VPd12Al3 [P4/mmm] was studied in DFT (r2SCAN), where its electrons per atom (filled shells, V 3d) equals 3.6, its band centre from the Fermi level (filled shells, V 3d) equals -2.10 eV, its electrons per atom (filled shells, Pd 4d) equals 9.3, its band centre from the Fermi level (filled shells, Pd 4d) equals -2.94 eV, its electrons per atom (filled shells, Al 3p) equals 1.9 and its band centre from the Fermi level (filled shells, Al 3p) equals -3.93 eV.

Within r2SCAN+U, BaCo3(CO3)4 [R3] is found to have an electrons per atom (filled shells, O 2p) of 4.9 and a band centre from the valence band top (filled shells, O 2p) of -3.83 eV.

Within DFT (r2SCAN), Ti2Ni2In [P4/mbm] is found to have an electrons per atom (filled shells, Ti 3d) of 2.9, a band centre from the Fermi level (filled shells, Ti 3d) of -2.11 eV, an electrons per atom (filled shells, Ni 3d) of 8.8, a band centre from the Fermi level (filled shells, Ni 3d) of -2.42 eV, an electrons per atom (filled shells, In 5s) of 1.2 and a band centre from the Fermi level (filled shells, In 5s) of -6.59 eV.

CaFe12B6 [R-3m] was studied in DFT (r2SCAN), where its electrons per atom (filled shells, Fe 3d) equals 6.7, its band centre from the Fermi level (filled shells, Fe 3d) equals -2.91 eV, its electrons per atom (filled shells, B 2p) equals 2.8 and its band centre from the Fermi level (filled shells, B 2p) equals -4.14 eV.

Ti4Nb2Sn3C3 [C2/c] was studied in DFT (r2SCAN), where its electrons per atom (filled shells, Ti 3d) equals 2.9, its band centre from the Fermi level (filled shells, Ti 3d) equals -2.63 eV, its electrons per atom (filled shells, Nb 4d) equals 4.2, its band centre from the Fermi level (filled shells, Nb 4d) equals -3.25 eV, its electrons per atom (filled shells, Sn 5s) equals 1.4 and its band centre from the Fermi level (filled shells, Sn 5s) equals -7.95 eV.

Pd9Ag2Sn [P4/mmm] was studied in DFT (r2SCAN), where its electrons per atom (filled shells, Pd 4d) equals 9.4, its band centre from the Fermi level (filled shells, Pd 4d) equals -2.41 eV, its electrons per atom (filled shells, Ag 4d) equals 9.8, its band centre from the Fermi level (filled shells, Ag 4d) equals -4.29 eV, its electrons per atom (filled shells, Sn 5s) equals 1.3 and its band centre from the Fermi level (filled shells, Sn 5s) equals -8.07 eV.

Ca2AgZn4Si3 [P-4m2] was studied in DFT (r2SCAN), where its electrons per atom (filled shells, Ag 4d) equals 9.8, its band centre from the Fermi level (filled shells, Ag 4d) equals -5.30 eV, its electrons per atom (filled shells, Zn 3d) equals 10, its band centre from the Fermi level (filled shells, Zn 3d) equals -7.81 eV, its electrons per atom (filled shells, Si 3p) equals 4.0 and its band centre from the Fermi level (filled shells, Si 3p) equals -3.00 eV.

ordered Cs0.75Rb0.25Au [Pmmm] was studied in DFT (r2SCAN), where its electrons per atom (filled shells, Cs 5p) equals 6.0, its band centre from the valence band top (filled shells, Cs 5p) equals -8.77 eV, its electrons per atom (filled shells, Rb 4p) equals 6.0, its band centre from the valence band top (filled shells, Rb 4p) equals -11.37 eV, its electrons per atom (filled shells, Au 5d) equals 9.9 and its band centre from the valence band top (filled shells, Au 5d) equals -2.38 eV.